First-principles data

* vacancy-ordered double perovskite cesium hafnium iodide: DFT-HSE06 calculated least direct gap 3.05 eV
* Y₂ScRhSe₆ (space group No. 14): DFT-r2SCAN bulk modulus 76 GPa